DFT results

Task: estimate the rev-vdW-DF2 result for Ta(CH3O)5(NH3)* on the N-terminated ε-TaN(10-11) surface.
Answer: smallest bond length between Ta of the adsorbate and N of the surface 2.20 Å, minimum Ta-Ta bond length between adsorbate and surface 3.00 Å, smallest bond length between O of the adsorbate and Ta of the surface 2.00 Å, largest Ta-O bond length inside the adsorbate 2.40 Å, largest C-O bond length inside the adsorbate 1.44 Å and Ta–N bond length in the adsorbate 2.34 Å